Calculated properties

[DFT-r2SCAN] monoclinic hafnium dioxide (P21/c), complex formed by substitutional tantalum on the hafnium site and substitutional zirconium on the hafnium site (Ta_Hf–Zr_Hf), net charge +1 e: Q_O (Bader, single atom at r = 3.0 Å from the defect centre) = -1.35 e, Q_Hf (Bader, single atom at r = 3.0 Å from the defect centre) = 2.66 e, Q_O (Bader, single atom at r = 3.1 Å from the defect centre) = -1.24 e, average partial charge from Bader analysis of 2 oxygen atoms 3.8 Å away from the defect center = -1.29 e, Q_O (Bader, single atom at r = 3.9 Å from the defect centre) = -1.29 e, Q_O (Bader, single atom at r = 4.0 Å from the defect centre) = -1.35 e